Simulation summary

compound	space group	method	result
Hf₂RhPd	C2/m	r²SCAN	mean Bader basin volume (Hf) 14.0 Å³; mean Bader basin volume (Rh) 22.0 Å³; mean Bader basin volume (Pd) 22.3 Å³
Mg₂Ag₇In₂	Imm2	r²SCAN	mean Bader basin volume (Mg) 6.3 Å³; mean Bader basin volume (Ag) 21.9 Å³; mean Bader basin volume (In) 22.0 Å³
NiPO4	Pna21	r2SCAN+U	mean Bader basin volume (Ni) 9.6 Å³; mean Bader basin volume (P) 2.8 Å³; mean Bader basin volume (O) 17.6 Å³
Sr₂Mg₅As₃N₂	I4/mmm	r²SCAN	mean Bader basin volume (Sr) 19.2 Å³; mean Bader basin volume (Mg) 5.8 Å³; mean Bader basin volume (As) 39.4 Å³; mean Bader basin volume (N) 19.8 Å³
TiNi12	I4/mmm	r²SCAN	mean Bader basin volume (Ti) 10.5 Å³; mean Bader basin volume (Ni) 11.3 Å³
C₉H₁₆O₅	P2₁	r2SCAN+rVV10	mean Bader basin volume (C) 7.0 Å³; mean Bader basin volume (H) 5.7 Å³; mean Bader basin volume (O) 14.3 Å³
Sr₂FeHfO₆	P4/mmm	r2SCAN+U	mean Bader basin volume (Sr) 16.2 Å³; mean Bader basin volume (Fe) 7.0 Å³; mean Bader basin volume (Hf) 9.3 Å³; mean Bader basin volume (O) 13.2 Å³
YNbSi	I4/mmm	r²SCAN	mean Bader basin volume (Y) 17.0 Å³; mean Bader basin volume (Nb) 17.8 Å³; mean Bader basin volume (Si) 27.3 Å³
Zr₁₁Pt₄Zn₉	Cmmm	r²SCAN	mean Bader basin volume (Zr) 15.8 Å³; mean Bader basin volume (Pt) 24.3 Å³; mean Bader basin volume (Zn) 19.5 Å³
CrNpOS₂	C2/m	r²SCAN	mean Bader basin volume (Cr) 9.5 Å³; mean Bader basin volume (Np) 18.3 Å³; mean Bader basin volume (O) 11.3 Å³; mean Bader basin volume (S) 21.9 Å³
CsCl-type HfPt	-	r²SCAN	mean Bader basin volume (Hf) 13.0 Å³; mean Bader basin volume (Pt) 23.4 Å³
NiRhPd	Pmm2	r²SCAN	mean Bader basin volume (Ni) 11.0 Å³; mean Bader basin volume (Rh) 14.2 Å³; mean Bader basin volume (Pd) 14.8 Å³